Within r2SCAN, Sn<sub>5</sub>Te<sub>6</sub> (space group C2/m) (temperature: 300) (remark: without scattering by electrons; metallic, and in good metals electrons carry most of the heat; the lattice part leaves out scattering by electrons, so may be too high) is found to have a lattice thermal conductivity along the most conductive direction at 300 K (BTE, r2SCAN) of 1.39 W/(m K), an average LTC at 300 K excluding isotope scattering, from r2SCAN Boltzmann transport calculations of 1.13 W/(m K), a lattice thermal conductivity along the a axis at 300 K from the Boltzmann transport equation with r2SCAN of 1.19 W/(m K), a κ<sub>L</sub> along b at 300 K (r2SCAN, phonon BTE) of 1.05 W/(m K) and a lattice contribution to the c-axis thermal conductivity at 300 K from Boltzmann transport theory at the r2SCAN level of 1.28 W/(m K).
AgPN<sub>2</sub> (space group I-42d) was studied in r2SCAN, where its lattice thermal conductivity along the most conductive direction at 300 K (BTE, r2SCAN) equals 15.03 W/(m K).
Within r2SCAN+rVV10, TlSbO<sub>3</sub> (space group R-3) is found to have a lattice thermal conductivity along the most conductive direction at 300 K (BTE, r2SCAN) of 4.73 W/(m K).
Within r2SCAN+rVV10, AlAgTeS (space group Cc) is found to have a lattice thermal conductivity along the most conductive direction at 300 K (BTE, r2SCAN) of 1.31 W/(m K).
Within r2SCAN, Mg<sub>5</sub>Se<sub>4</sub>S (space group Immm) is found to have a lattice thermal conductivity along the most conductive direction at 300 K (BTE, r2SCAN) of 6.43 W/(m K).
Within r2SCAN+rVV10, MgAg<sub>2</sub>SiTe<sub>4</sub> (space group I-4) (temperature: 300) is found to have a lattice thermal conductivity along the most conductive direction at 300 K (BTE, r2SCAN) of 0.84 W/(m K), an average LTC at 300 K excluding isotope scattering, from r2SCAN Boltzmann transport calculations of 0.83 W/(m K), a fractional four-phonon contribution to the inverse lifetime of heat-carrying phonons at 300 K from Boltzmann transport theory at the r2SCAN level of 26.6 %, a phonon MFP at 50% of cumulative κ<sub>L</sub> at 300 K from the Boltzmann transport equation with r2SCAN of 27.4 nm, a lattice thermal conductivity along the a axis at 300 K from the Boltzmann transport equation with r2SCAN of 0.84 W/(m K) and a κ<sub>L</sub> along b at 300 K (r2SCAN, phonon BTE) of 0.84 W/(m K).
Within r2SCAN, ZrCaTeO<sub>6</sub> (space group P312) is found to have a lattice thermal conductivity along the most conductive direction at 300 K (BTE, r2SCAN) of 7.07 W/(m K).
Al<sub>3</sub>GaO<sub>6</sub> (space group P-1) was studied in r2SCAN, where its lattice thermal conductivity along the most conductive direction at 300 K (BTE, r2SCAN) equals 25.22 W/(m K).